{"compound": "2,4-pentanedione (enol tautomer) on bare Cu(100)", "system": "undissociated, 0.99 molecules/nm²", "method": "rev-vdW-DF2", "shortest C-Cu bond length between adsorbate and surface [Å]": 2.10}
{"compound": "rutile cell of 16 TiO2 formula units with 2 Ti replaced with Al and 1 O atom removed", "system": "lowest arrangement found, (110) film at -2% biaxial strain, space group Fmm2, the ideal rutile cell's axes a ≤ b", "method": "DFT (LDA)", "remark": "the same calculation in PBEsol on the r2SCAN+rVV10 structure missed its lab check; the rutile cell can't hold a distortion that may lower it; for one orientation of the dopants", "optical dielectric constant along the a axis": 6.10, "b-axis optical permittivity": 6.10, "clamped-ion dielectric constant in the c direction": 7.47}
{"compound": "interstitial B at the (112)[1-10] symmetric tilt grain boundary in θ-CuAl2", "system": "one solute atom per 0.83 nm²", "method": "DFT-PBEsol", "remark": "not checked against measurements; the fracture surfaces are metastable", "Rice-Wang strengthening energy per solute atom (positive = strengthening, negative = embrittling), solute in its most stable site on either fracture surface [eV]": -0.41}
{"compound": "sapphire (aluminum(III) oxide)", "system": "substitutional boron on the aluminum site, using elemental reference phases for the atomic chemical potentials", "method": "DFT-HSE06", "remark": "not checked against measurements", "formation energy at the VBM for charge state -2 [eV]": 17.49}
{"compound": "w-aluminium nitride", "system": "substitutional carbon on the aluminum site, charge 0, spin 1/2, about Cs symmetry, nucleus: Al with 4 N at 1.87 to 1.94 Å, 2.76 Å from the atom with the most spin, mean of 2 alike", "method": "PBEsol on HSE06 geometries", "Voronoi spin population of the atom [electrons]": 0.012}
{"compound": "second transition state in the aqueous oxidation of the Si-C bond of Si(OH)3-CH3 (a cluster model of a low-k organosilicate) by HO2⁻", "system": "3 further explicit waters, etchant at 1 mol/L, multistep oxidation; at this point: C-O forms, Si-C breaks, O-O breaks and H transfer", "method": "B3LYP-D4/C-PCM", "Si-C bond distance (bond to the leaving group) [Å]": 2.099, "imaginary frequency magnitude [cm^-1]": 561}
{"compound": "adsorbed CH3C(CH2)OH on Ni/Si-terminated NiSi(111)", "method": "detailed balance with unit sticking on optB88-vdW//rev-vdW-DF2", "remark": "the same calculation in rev-vdW-DF2 missed its lab check on binding energies", "log10 of the desorption rate constant in s⁻¹ at 200 °C": 0.5, "log10 of the desorption rate constant in s⁻¹ at 300 °C": 3.7, "log10 of the desorption rate constant in s⁻¹ at 400 °C": 5.9}
{"compound": "PrAlO3 (perovskite)", "system": "unstressed R-3c cell, pseudocubic setting a ≤ b ≤ c, monodomain, constant strain, 0 K", "method": "DFT-PBEsol", "remark": "not checked against measurements", "effective dielectric constant along the c axis over a ±1 MV/cm field range": 24.4, "induced polarization ΔP_c (E ∥ c, 1 MV/cm) [μC/cm²]": 2.07, "volumetric capacitive energy density at 1 MV cm⁻¹ along c [J/cm³]": 1.04}
{"compound": "transition state in the aqueous cleavage of the Ge-H bond of GeH(SiH3)2-H (a cluster model of SiGe) by HF2⁻", "system": "3 further explicit waters, etchant at 1 mol/L, direct path with no adduct; at this point: 2 Ge-F bonds form, Ge-H breaks and H transfer", "method": "ωB97M-V/SMD//B3LYP-D4", "Ge-H WBO (bond to leaving group)": 0.34, "net atomic charge of the germanium centre from intrinsic atomic orbitals [e]": 0.36, "leaving H atom charge (IAO) [e]": -0.24}
{"compound": "amorphous SiO2 with 4.1×10¹⁴ OH/cm²", "system": "reaction [C2H3O2]* + Ru(EtCp)2 → EtCp* + [C2H3O2]Ru(EtCp) (Ru(EtCp)2 = bis(ethylcyclopentadienyl)ruthenium) at a full inhibitor layer of acetic acid (bound by AcOH + OH* → C2H3O2* + H2O; 3.4 per nm²), cell footprint 1.45 nm², gas pressure set to 10 Pa", "method": "transition-state theory on r2SCAN+rVV10", "remark": "not checked against measurements; from a constrained structure, not a true saddle; one patch of a glass that a learned potential made; the slab has a lower form; with estimated vibrations", "log₁₀ of the Arrhenius prefactor for the surface reaction starting from the adsorbed state, in s⁻¹, at 250 °C": 11.1, "log k (base 10, k in s⁻¹) for the surface reaction from the adsorbed state at 250 °C": -19.6}
{"compound": "Hf(NMe2)4 adsorbed on a free monolayer of MoS2, with one top S in 16 missing", "system": "undissociated, 0.72 molecules/nm²", "method": "rev-vdW-DF2//r2SCAN+rVV10", "remark": "not checked against measurements; the gap nearly closes, so it's sensitive to the cell and method", "adsorption energy (negative if bound) [eV]": -0.79}
{"compound": "gallium monophosphide", "space_group": "P63mc, #186", "system": "extrinsic SF on (0001), image separation of 54 Å", "method": "DFT-r2SCAN", "remark": "not checked against measurements; a shift away from the gap comes only from the repetition", "calculated band gap reduction [eV]": -0.016, "ΔE_v relative to the perfect crystal [eV]": -0.009, "conduction-band-edge shift with respect to the defect-free crystal, ΔE_CBM [eV]": 0.007}